Calculations on Rh3Pt3Au2Zn4 (I4/mmm, #139) (uniaxial ε_[001] = -2.4%, ε⊥ = 0) with r²SCAN yield a lowest optical phonon at the zone centre (negative if imaginary) of 73.81 cm⁻¹.
With r²SCAN, we obtain for Hf2Ti2Ru (R-3m, #166) a formation energy of -0.40 eV per atom.
With vdW-DF3-opt2, we obtain for ZrAl2 (P6/mmm) (-3% uniaxial strain along [1-100]) a lowest optical phonon at the zone centre (negative if imaginary) of 136.8 cm⁻¹.
With PBEsol, we obtain for Rb2Na2ZrS3Se (P1) a volume of 34.9 Å³ per atom.